At the r2SCAN+U level, Ba3Ni2O5 [Cmme] shows a computed minimum direct band gap of 1.59 eV.
At the r2SCAN meta-GGA level, BaIr<sub>6</sub>B<sub>4</sub> [P6/mmm] shows a mass density of 13.72 g cm⁻³, a crystal binding energy relative to isolated atoms of 6.64 eV per atom and a DOS(E<sub>F</sub>) of 0.391 per eV per atom.
According to r2SCAN meta-GGA, LaRuSiO5 [P21/c] (no spin) has a formation energy per atom of -2.55 eV per atom.
According to r2SCAN+rVV10, K<sub>2</sub>CrSe<sub>3</sub> [C2/c] has a formation energy per atom of -1.04 eV per atom.
According to r2SCAN+U, Cu<sub>2</sub>NiWO<sub>5</sub> [P-1] has a computed minimum direct band gap of 0.50 eV.
At the DD-r2SCANH level, CaCO3 [C2221] shows a smallest vertical gap relative to the band gap E<sub>g</sub>, both from DD-r2SCANH of 0.01 eV.
At the r2SCAN meta-GGA level, GaO [Pbca] (no spin) shows a computed band-gap energy of 2.38 eV.
At the r2SCAN meta-GGA level, CaY<sub>2</sub>HfSe<sub>6</sub> [Cmcm] shows a volume per atom of 29.2 Å³ per atom.